DFT results

Compound	Symmetry	Case	Functional	Remark	Result
Ge3Si8Sn	P3m1	-	PET-OMAD-S (machine-learned potential)	-	formation energy 0.1 eV atom⁻¹
CuGaI4	I-4	at p = 1.5 GPa	HSE06	-	calculated lowest direct band-gap energy E_dir 3.004 eV
Ba2CoNPd	P4/mmm	-	SevenNet-0 (machine-learned potential)	-	highest Γ-point phonon frequency of the simulation cell 809.1 cm-1
PdSi	Pm-3m	-	TM	-	density of states N(E) averaged over approximately E_F ± 0.2 eV 0.329 states/eV per atom; mean carrier speed at the Fermi energy 9.238 10⁵ m/s
BaPbLu4O8	Amm2	+3% biaxial strain in the (001) plane	PBEsol	-	strain energy 16.80 meV per atom; ⟨σ_∥⟩ (tension positive) 5.983 GPa
BaCdPdSc	R3m	-	HSE06	-	volume 30 A^3/atom
AlLiO2	I-42d	-	vdW-DF	without LO-TO splitting	highest optical phonon frequency at Γ 727 cm-1
Mg5O6Zn	R32	ε_biax = -0.5% in the (0001) plane	r2SCAN	-	lattice parameter along the a axis 5.989 Å; unit-cell parameter c 12.67 Å; theoretical density 3.580 g/cc; average nearest-neighbor distance 1.994 Å; shortest bond length from Mg to its first coordination sphere 1.992 Å; d_max from Mg to its first coordination shell 2.112 Å
BrCl3Cs2I2Pb2	Amm2	sheared by +1.8% between the [100] and [001] axes	HSE06	-	calculated band gap E_g 2.4 eV
Bi3PS2	Immm	-	PBEsol	-	formation energy -0.1 eV atom⁻¹
In2PSb	R3m	at p = 1.5 GPa	HSE06	-	density of states N(E) averaged over approximately E_F ± 0.2 eV 0.016 states/eV per atom
AlAs4GaMgSn	I-4	at p = 4 GPa	PBEsol	-	lowest zone-centre optic mode frequency (negative when imaginary) 54.43 cm-1
AgCd2Pt	P4/mmm	-	LDA	doubtful: it includes the strain energy of another functional's geometry	formation energy -0.2 eV atom⁻¹
CaCuFTe	P4/nmm	ε_biax = -1.5% in the (001) plane	HSE06	-	calculated lowest direct band-gap energy E_dir 2.735 eV; strain energy 2.742 meV per atom; ⟨σ_∥⟩ (tension positive) -1.562 GPa
CaClNSr	R-3m	-	PET-MAD-S 1.6 (machine-learned potential)	-	K_0 55 GPa
ZrTi3O2S2	P3m1	-	PBEsol	-	formation energy -2.0 eV atom⁻¹
CRhTi2	P63/mmc	-	r2SCAN+SOC	-	formation energy -0.8 eV atom⁻¹
Mg4IrCu	I422	-	r2SCAN	-	formation energy -0.3 eV atom⁻¹
AuCu3Ni2	P4/mmm	-	optB88-vdW	-	volume 13 A^3/atom
Ge2O8TiZr	Immm	-	r2SCAN	-	volume 11 A^3/atom
Cd3Hg3S4Te2	P3m1	-	r2SCAN	-	calculated band gap E_g 0.0 eV
Mg3CdSTe3	R3m	on the lattice of Mg3ZnSTe3	B3LYP	-	calculated lowest direct band-gap energy E_dir 2.917 eV
fluorite-type CoSi2	Fm-3m	-	optB88-vdW	-	lowest zone-centre optic mode frequency (negative when imaginary) 314.5 cm-1
LiNbOsPb	F-43m	-	SevenNet-l3i5+D3(BJ) (machine-learned potential)	-	lowest zone-centre optic mode frequency (negative when imaginary) 111.9 cm-1
Se3Zr	P21/m	-2% uniaxial deformation along [010]	r2SCAN+D3(BJ)	-	strain energy 3.908 meV per atom; uniaxial stress (tension positive) -2.648 GPa
AgNi3Ru2	P4/mmm	lattice parameters set to Fe2Ni3Ag values	PET-OMat-S (machine-learned potential)	without LO-TO splitting	highest optical phonon frequency at Γ 281 cm-1
Ba2CuO3	Immm	ε_biax = -0.75% in the (001) plane	HSE06	-	calculated band gap E_g 0.0 eV
AsGaIn3P3	Pm	ε_biax = -1.5% in the (001) plane	PET-OMAD-S+D3(BJ) (machine-learned potential)	-	lowest zone-centre optic mode frequency (negative when imaginary) 48.28 cm-1
H6IrNaZn	F-43m	-	HSE06	-	calculated lowest direct band-gap energy E_dir 4.546 eV
TiMo4	R-3m	-	r2SCAN	-	density of states N(E) averaged over approximately E_F ± 0.2 eV 0.496 states/eV per atom
Sn2Pb3Si3	R3m	-	LDA	-	volume 27 A^3/atom
Ba2LaO6Ru	P-1	at p = 16 GPa	AM05	not the ground state	magnetic moment 0.3 μB/atom